1. amorphous InGaZnO4 (cooled at 3 K/ps), In atom (neighbours O at 2.06, 2.10, 2.16, 2.28 and 2.29 Å; H at 1.95 Å; nearest metal Ga at 2.99 Å; 1.95 Å from the defect) at an O vacancy holding one H (charge +1; as H on metal; the missing O was bonded to 3 In and 1 Zn; nearest metals In at 2.1 Å, In at 2.1 Å, In at 2.5 Å, Zn at 2.7 Å and Ga at 3.1 Å): r2SCAN (remark: such values missed their lab check, which had only other elements; a learned potential made the glass) QCC C_Q for In-115 -166 MHz, electric field gradient asymmetry parameter 0.73